Formula	Space group	System	Theory	Result	experiment
monoclinic Bi$_{7}$GaSb$_{8}$O$_{32}$	C2	-	r²SCAN	calculated density 7.94 g/cm^3; E$_{hull}$ (compound itself excluded from the hull) 37 meV atom⁻¹; cohesive energy E$_{c}$ 4.19 eV/atom	-
Ag2SnTe3	Cc	-	r²SCAN+rVV10	calculated density 6.04 g/cm^3; E$_{hull}$ (compound itself excluded from the hull) 38 meV atom⁻¹; cohesive energy E$_{c}$ 3.01 eV/atom	-
cubic pyrochlore calcium pyroniobate	-	-	r²SCAN	calculated density 4.42 g/cm^3; E$_{hull}$ (compound itself excluded from the hull) 40 meV atom⁻¹; cohesive energy E$_{c}$ 6.52 eV/atom	Ca2Nb2O7 (phase not stated): density = 4.496 g/cm³ (from XRD lattice parameters)
ZrNb5C5	Cm	-	r²SCAN	calculated density 7.42 g/cm^3; E$_{hull}$ (compound itself excluded from the hull) -7 meV atom⁻¹; cohesive energy E$_{c}$ 7.65 eV/atom; D(E$_{F}$) 0.29 per eV per atom	-
SrMg6Si2	P4/mmm	-	r²SCAN	calculated density 2.36 g/cm^3; E$_{hull}$ (compound itself excluded from the hull) 35 meV atom⁻¹; cohesive energy E$_{c}$ 2.57 eV/atom; D(E$_{F}$) 0.31 per eV per atom	-
cubic Pb$_{3}$SnS$_{4}$	Pm$\bar{3}$m	-	r²SCAN+rVV10	calculated density 7.00 g/cm^3; E$_{hull}$ (compound itself excluded from the hull) 29 meV atom⁻¹; cohesive energy E$_{c}$ 3.74 eV/atom; D(E$_{F}$) 0.01 per eV per atom	-
triclinic MgMoO$_{4}$ (magnesium molybdate)	P$\bar{1}$	-	r²SCAN	calculated density 4.68 g/cm^3; cohesive energy E$_{c}$ 5.60 eV/atom	-
monoclinic Ag$_{2}$CdGeS$_{4}$	Pc	-	r²SCAN	calculated density 4.76 g/cm^3; E$_{hull}$ (compound itself excluded from the hull) -13 meV atom⁻¹; cohesive energy E$_{c}$ 3.26 eV/atom	Ag2CdGeS4 (orthorhombic): density = 4.8334 g/cm³ (calculated from X-ray cell)
orthorhombic La$_{2}$CoC	Immm	-	r²SCAN+rVV10	calculated density 5.96 g/cm^3; E$_{hull}$ (compound itself excluded from the hull) 17 meV atom⁻¹; cohesive energy E$_{c}$ 5.46 eV/atom; D(E$_{F}$) 0.77 per eV per atom	-
orthorhombic TaSi	Cmcm	spin-restricted	r²SCAN	calculated density 11.49 g/cm^3; cohesive energy E$_{c}$ 6.71 eV/atom; D(E$_{F}$) 0.475 per eV per atom	-
antiperovskite Nd$_{3}$InN	-	-	r²SCAN	calculated density 7.34 g/cm^3; E$_{hull}$ (compound itself excluded from the hull) -111 meV atom⁻¹; D(E$_{F}$) 0.36 per eV per atom	-
rhombohedral Pt$_{4}$Ag	R$\bar{3}$m	-	r²SCAN	calculated density 18.93 g/cm^3; E$_{hull}$ (compound itself excluded from the hull) 24 meV atom⁻¹; cohesive energy E$_{c}$ 5.11 eV/atom; D(E$_{F}$) 1.24 per eV per atom	-
hexagonal ZnHf$_{4}$N$_{3}$	P6$_{3}$/mmc	-	r²SCANh	calculated density 12.61 g/cm^3; E$_{hull}$ (compound itself excluded from the hull) 66 meV atom⁻¹	-
Y2PdGa	Pmma	-	r²SCAN	calculated density 6.33 g/cm^3; E$_{hull}$ (compound itself excluded from the hull) 47 meV atom⁻¹; cohesive energy E$_{c}$ 4.59 eV/atom; D(E$_{F}$) 0.73 per eV per atom	-
orthorhombic La$_{2}$WO$_{6}$	Pmn2$_{1}$	-	r²SCAN	calculated density 6.82 g/cm^3; E$_{hull}$ (compound itself excluded from the hull) 7 meV atom⁻¹; cohesive energy E$_{c}$ 6.92 eV/atom	-
cubic NiCdBi	F$\bar{4}$3m	-	r²SCAN+rVV10	calculated density 10.21 g/cm^3; E$_{hull}$ (compound itself excluded from the hull) 43 meV atom⁻¹; cohesive energy E$_{c}$ 2.90 eV/atom; D(E$_{F}$) 0.37 per eV per atom	-
monoclinic Li$_{4}$RhIn	P2$_{1}$/m	-	r²SCAN	calculated density 4.40 g/cm^3; E$_{hull}$ (compound itself excluded from the hull) 29 meV atom⁻¹; cohesive energy E$_{c}$ 2.61 eV/atom; D(E$_{F}$) 0.39 per eV per atom	-
monoclinic Sr$_{16}$Ni$_{15}$FeO$_{48}$	Cm	-	r²SCAN+U	calculated density 5.35 g/cm^3; E$_{hull}$ (compound itself excluded from the hull) 8 meV atom⁻¹	-
triclinic Ag$_{3}$CdSbSi$_{2}$Se$_{5}$	P1	spin-restricted	r²SCAN+rVV10	calculated density 5.44 g/cm^3; cohesive energy E$_{c}$ 3.32 eV/atom	-
orthorhombic Ba$_{4}$Bi$_{4}$Se$_{11}$	Pnnm	-	r²SCAN+rVV10	calculated density 6.34 g/cm^3; E$_{hull}$ (compound itself excluded from the hull) 28 meV atom⁻¹; cohesive energy E$_{c}$ 3.82 eV/atom	-
HfTiAl	P63/mmc	-	PBEsol	calculated density 7.86 g/cm^3; E$_{hull}$ (compound itself excluded from the hull) 96 meV atom⁻¹; D(E$_{F}$) 1.03 per eV per atom	-
G-phase Hf$_{6}$Co$_{7}$Al$_{16}$	-	-	r²SCAN	calculated density 7.50 g/cm^3; E$_{hull}$ (compound itself excluded from the hull) -9 meV atom⁻¹; cohesive energy E$_{c}$ 4.97 eV/atom; D(E$_{F}$) 0.56 per eV per atom	-
orthorhombic Mn$_{16}$O$_{3}$SeF$_{24}$	I222	-	r²SCAN+U	calculated density 4.36 g/cm^3; E$_{hull}$ (compound itself excluded from the hull) 30 meV atom⁻¹	-
monoclinic Na$_{2}$CN$_{2}$ (sodium cyanamide)	C2/m	-	r²SCAN+rVV10	calculated density 2.27 g/cm^3; E$_{hull}$ (compound itself excluded from the hull) -164 meV atom⁻¹; cohesive energy E$_{c}$ 4.52 eV/atom	-